Simulation summary

Q: What does r2SCAN give for the (111) intrinsic stacking fault in Ge (Fd-3m, cubic) (short repeat cell) (remark: this method missed its lab check on alloys)?
A: The fault energy per unit area is 78.0 mJ/m².

Q: What does HSE06 on r2SCAN geometries give for the (10-10) IDB* in InN (P63mc, hexagonal) (10×10²⁰ h⁺/cm³ in the valence band) (remark: not checked against measurements; the cell has little or no gap)?
A: The fault energy per unit area is 194 mJ/m².

Q: What does LDA on r2SCAN geometries give for the single-layer Shockley stacking fault, (3,1) in Zhdanov's notation, in the (0001) plane of SiC (P63mc, hexagonal) (4H, Zhdanov sequence towards the Si face, 3% out-of-plane compression, work done against this fixed stress included) (remark: not checked against measurements)?
A: The fault energy per unit area is 21.4 mJ/m².

Task: estimate the r2SCAN result for the (111) CTB in Al3Sc (Pm-3m, cubic) (εxx = εyy = −2%, with x and y in the plane) (remark: not checked against measurements).
Answer: fault energy per unit area 107 mJ/m²

Q: What does r2SCAN give for the (0001) intrinsic stacking fault with ...ABABCACA... stacking in BN (P63mc, hexagonal)?
A: The fault energy per unit area is -236 mJ/m² and the unrelaxed fault energy is -220 mJ/m².

Task: estimate the RPBE on r2SCAN geometries result for the antiphase boundary on (110) in RuGa (Pm-3m) (with a shift of 1/2[1-11], after sliding sideways from the ideal structure) (remark: the same calculation in r2SCAN missed its lab check).
Answer: fault energy per unit area 271 mJ/m²

Q: What does HSE06 on r2SCAN geometries give for the (111) intrinsic stacking fault in BAs (F-43m, cubic) (3% tensile strain normal to the plane, including the work done against the constant normal stress) (remark: not checked against measurements)?
A: The fault energy per unit area is 17.8 mJ/m².

Q: What does HSE06 on r2SCAN geometries give for the (111) CTB in CdTe (F-43m, cubic) (rotation twin, 3% compression along the plane normal, enthalpy at that constant normal stress) (remark: not checked against measurements)?
A: The fault energy per unit area is 6.2 mJ/m².

Task: estimate the LDA on r2SCAN geometries result for the (110) antiphase boundary in InP (F-43m, cubic) (translated parallel to the fault from the ideal position, 10×10²⁰ valence-band holes per cm³) (remark: not checked against measurements).
Answer: fault energy per unit area 271 mJ/m²

Q: What does LDA on r2SCAN geometries give for the (111) ESF in Si (Fd-3m, cubic) (remark: not checked against measurements)?
A: The fault energy per unit area is 20.2 mJ/m².

Task: estimate the PBEsol on r2SCAN geometries result for the coherent twin boundary on (111) in ZnSe (F-43m) (a rotation twin, under 3% tensile strain along the plane's normal, counting the work against that constant stress) (remark: not checked against measurements).
Answer: fault energy per unit area 6.5 mJ/m²

Task: estimate the LDA on r2SCAN geometries result for the antiphase boundary on (112) in GaN (F-43m) (after sliding sideways from the ideal structure, mean of two inequivalent boundaries) (remark: not checked against measurements; the two boundaries charge each other, so it depends on their spacing).
Answer: fault energy per unit area 3787 mJ/m²

Q: What does LDA on r2SCAN geometries give for the (111) ESF in Ru (Fm-3m, cubic) (remark: not checked against measurements)?
A: The fault energy per unit area is -418 mJ/m².

Q: What does LDA on r2SCAN geometries give for the (112) CTB in W (Im-3m, cubic) (remark: not checked against measurements)?
A: The fault energy per unit area is 731 mJ/m².

Task: estimate the r2SCAN result for the I2 stacking fault on (0001) in a random wurtzite Al0.667In0.333N alloy (local composition same as the bulk alloy (unsegregated)) (remark: this method missed its lab check; one plane may not have kept its fault).
Answer: fault energy 110 mJ/m²

Task: estimate the PBEsol on r2SCAN geometries result for the four-layer hexagonal inclusion on (111) in ZnTe (F-43m, cubic) (upper and lower faces combined) (remark: not checked against measurements).
Answer: fault energy per unit area 44.8 mJ/m²